Simulation summary

Q: What does r2SCAN give for VBaAs₂O₈ (C2/m) (ε_biax = +1% in the (001) plane, all other strains zero)?
A: The mean nearest-neighbor separation is 1.799 Å, the minimum first-shell distance around V is 1.863 Å and the maximum distance from V to its first-shell neighbors is 1.961 Å.

Q: What does r2SCAN give for L12 Pd₃Cr (biaxial ε∥ = +1.6%, (001) plane)?
A: The density ρ is 10.34 g/cc, the mean nearest-neighbor separation is 2.746 Å, the minimum first-shell distance around Cr is 2.746 Å, the maximum distance from Cr to its first-shell neighbors is 2.798 Å and the (001) out-of-plane strain is -2.232 %.

Q: What does HSE06 give for AlRu₄Nb₂Ti (R-3m) (biaxial ε∥ = -1%, (0001) plane)?
A: The mean atomic volume is 14 Å3/atom.

Q: What does PET-OMat-S (machine-learned potential) give for Pd2Co3Pt2Ni (I-4m2)?
A: The ΔHf is 0.0 eV/atom.